{"formula": "In on Al's site near the interface of Al2O3 on As-terminated In0.5Ga0.5As(001)", "case": "0.2 Å into the amorphous Al2O3 from interface 1, the upper As-terminated (001) face of In0.5Ga0.5As against Al2O3, at a site bonded to 1 As + 4 O", "xc": "HSE06 hybrid DFT", "remark": "one site in one model; the glass itself may hold the carrier; includes a wider rearrangement of the stack; not converged with the cell's size; this method missed its lab check; includes rebonding", "vertical trap level above EV of In0.5Ga0.5As, charge state 0 → -1 [eV]": 0.87, "Franck-Condon relaxation energy in charge state -1 after the vertical transition from 0 [eV]": 0.44, "vertical trap level above EV of In0.5Ga0.5As, charge state -1 → 0 [eV]": 0.00, "Franck-Condon relaxation energy in charge state 0 after the vertical transition from -1 [eV]": 0.43, "ΔQ = (Σ mi ΔR_i²)^½ between charge states 0 and -1 [amu^½ Å]": 6.7}